{"compound": "SrV2P4O14", "space_group": "P-1", "system": "+1.5% uniaxial strain along [010]", "method": "PBEsol+U", "magnetization M [μB per atom]": 0.19}
{"compound": "ReMoO6", "system": "nanosheet", "method": "DFT-LDA", "remark": "doubtful", "work function Φ [eV]": 6.40}